First-principles data

HfO2 in the antipolar Pbca structure, dual-substituted on the cation sublattice with 3.12% Lu and 3.12% Ta, stress-free, one quasi-random Hf30LuTaO64 cell by LDA (remark: not checked against measurements) → calculated band-gap energy (counting any defect levels) 3.76 eV